Simulation summary

crystal & space group & system & method & remark & result \\
\hline
MgAc2O4 & I4/mmm & neutral Mg vacancy, 35-atom cell, from the pure elements & MS-PBEl & doubtful: it includes the strain energy of another functional's geometry & defect formation energy 7.9 eV \\
Ba5SrZrO8 & Immm, no. 71 & - & rigid-ion Morse (force field) & - & bulk modulus 59 GPa \\
rutile-type MoO2 & - & (110) face, 13.9 Å film & r²SCAN & - & density of states within about 0.2 eV of the Fermi level 0.430 states/eV per atom \\
CsAuS & Cmcm & As substituting for S, 1 in 8 & HSEsol & - & computed gap between filled and empty levels 1.239 eV; net spin moment of the cell 1 μB; largest spin moment on one atom 0.315 μB \\
CuFeSb & R3m, no. 160 & (11-20) face, 6.1 Å film & SOGGA & doubtful: the cells may differ in a second way, such as a distortion that only some of them made, so their differences needn't come from the stated change & net moment 0.9 μB/atom \\
Co7Pt & Fm-3m, no. 225 & - & PBEsol+SOC & doubtful: it includes the strain energy of another functional's geometry & energy of mixing from Co and Pt in the Fm-3m structure -5.945 meV/atom \\
ordered Mg0.5Zn0.5S & P3m1, no. 156 & Cu atom occupying a Mg lattice site (Cu(Mg)), 1 in 9 & r²SCAN & - & net spin moment of the cell 0.999 μB; largest spin moment on one atom 0.408 μB \\
NbMo3C2N2 & P-6m2, no. 187 & neutral Mo vacancy (V(Mo)) (next to 3 C and 3 N), 32-atom cell, from the pure elements & HSE & doubtful: it includes the strain energy of another functional's geometry & defect formation energy 4.1 eV \\
Ta2NbCN2 & P3m1 & W substituting for Nb, 1 in 4 & MS0 & doubtful: it includes the strain energy of another functional's geometry & substitution energy 0.7 eV \\
ordered CdS0.5Se0.5 & I41/amd, no. 141 & (110) face, 3.9 Å film & HISS & - & computed band gap 2.2 eV \\
MgMnF4 & C2/c, no. 15 & (001) face, 7.3 Å film & vdW-DF2 & doubtful: it includes the strain energy of another functional's geometry & surface energy 0.6 J/m2 \\
CoPtSi & F-43m, no. 216 & (110) face, 7.7 Å film & MACE-MPA-0 (machine-learned potential) & - & surface energy 1.8 J/m2 \\
IrAsTe & Pca21 & (010) surface, 6.2 Å film & r²SCAN & - & ionization energy 5.3 eV \\
BaIrAs2 & Cmcm, no. 63 & - & r²SCAN & - & density of states within about 0.2 eV of the Fermi level 0.367 states/eV per atom \\
Ca2RhNi3Sb4 & C222, no. 21 & - & r²SCAN & doubtful: the k-mesh, or the interpolation on it, may be too coarse & lattice constant a 6.270 Å; lattice constant b 6.334 Å \\
NbAu2Ag & Cm, no. 8 & neutral Nb vacancy (V(Nb)), 36-atom cell, from the pure elements & HSE & doubtful: it includes the strain energy of another functional's geometry & defect formation energy 1.5 eV \\